First-principles data

We ran DFT (r2SCAN) on SnCo$_{2}$Y$_{2}$GeC (space group Cm) and found that its atomic volume is 17.3 Å³/atom. We ran DFT (r2SCAN) on Sn$_{2}$La$_{5}$Si (space group Pbam) and found that its atomic volume is 33.3 Å³/atom.